DFT results

Crystal & Symmetry & System & Functional & Result \\
\hline
Ag2HfTe3 & C2/m & interstitial H & the study of a defect in HSE06 (with r²SCAN+rVV10's lattice and size correction) & defect's donor level by HSE06, below the conduction-band bottom 0.63 eV; defect's acceptor level by HSE06, above the valence-band top 0.45 eV; defect's deepest level by HSE06, from the nearer band edge 0.45 eV \\
Er$_{2}$Au & #62 & (012) face & r2SCAN & surface energy 1.31 J/m2 \\
ScZrN$_{2}$ & #166 & - & r²SCAN+rVV10 & formation energy -2.17 eV/atom \\
Ti3P-type La$_{3}$Ge & - & - & r2SCAN & formation energy -0.57 eV/atom \\
SrMn$_{2}$As$_{2}$ & #139 & (001) face & r2SCAN & surface energy 0.62 J/m2 \\
In2(CN2)3 & R-3c & - & HSE06 & formation energy 0.07 eV/atom \\
TbCrTeO6 & P-31c & - & r²SCAN+rVV10 & shear modulus 80 GPa; Young's modulus 208 GPa \\
K$_{2}$CuSb & #63 & - & r2SCAN & volume 32.5 Å³/atom \\
LaSc$_{2}$Te$_{4}$ & #62 & - & r²SCAN+rVV10 & formation energy -1.59 eV/atom \\
Ga$_{2}$GeS & #122 & - & HSE06+D3 & theoretical least direct gap 1.75 eV; theoretical band gap with spin-orbit coupling 1.72 eV; density 4.72 g/cm³; energy above competing phases 32 meV/atom \\
magnesium zirconium trioxide (MgZrO$_{3}$) & #148 & (0001) face, slab: large & the study of adsorption in HSE06 (starting from r²SCAN's structures) & adsorption energy of F by HSE06 2.02 eV \\
BaCa2(CO3)2F2 & Cmcm & - & HSE06 & theoretical least direct gap 6.85 eV \\